{"compound": "Ni3Al (trinickel aluminide)", "space_group": "Pm-3m, cubic", "system": "L12 structure, in tension along [100], other stresses relaxed", "method": "PBEsol", "remark": "past the first instability in PBEsol", "shortest Ni-Ni distance (among the unstrained crystal's neighbours, at the highest stress) [Å]": 2.34, "longest Ni-Ni distance (among the unstrained crystal's neighbours, at the highest stress) [Å]": 2.90, "shortest Ni-Al distance (among the unstrained crystal's neighbours, at the highest stress) [Å]": 2.34, "longest Ni-Al distance (among the unstrained crystal's neighbours, at the highest stress) [Å]": 2.90}